crystal; symmetry; case; theory; remark; result
monoclinic HfO2; P21/c; W on Hf's site, charge 0, spin 1, about C1 symmetry, nucleus: Hf with 7 O at 2.04 to 2.25 Å, 3.4 Å from the atom with the most spin; PBEsol on HSE06 geometries; "hardly checked against measurements for such a metal; the isotropic part lacks core polarization"; "Hf-177 isotropic HFCC 7.40 MHz; axial hyperfine constant b of hafnium-177 with A∥ = a + 2b 0.21 MHz"
an isolated pair of neutral Sc and Tc atoms; -; lowest electronic state found, head-on collision, by centre-of-mass energy; scalar-relativistic Hartree-Fock; not checked against measurements; "r_min at 3 eV 1.934 Å; r_min at 10 eV 1.544 Å; r_min at 30 eV 1.288 Å; r_min at 100 eV 1.024 Å; r_min at 300 eV 0.806 Å; r_min at 1000 eV 0.580 Å"
single gas-phase pair of neutral Hf and Ir atoms; -; lowest state found, E(AB) − E(A) − E(B); scalar-relativistic PBE0; "not checked against measurements; lacks spin-orbit coupling, which matters here"; "energy relative to the separated atoms at R = 1.1 Å 161.6 eV; energy relative to the separated atoms at R = 1.2 Å 96.18 eV; energy relative to the separated atoms at R = 1.3 Å 56.04 eV; energy relative to the separated atoms at R = 1.4 Å 31.26 eV; energy relative to the separated atoms at R = 1.5 Å 15.94 eV; energy relative to the separated atoms at R = 1.6 Å 6.521 eV"
insertion WF6(g) + SiH2(g) → W(SiH2F)F5(g); -; -; PBE0-D3(BJ)//ωB97X-D3(BJ); the same calculation in ωB97M-V missed its lab check on transition metals' reaction enthalpies; reaction enthalpy ΔHr (298 K) -206.0 kJ/mol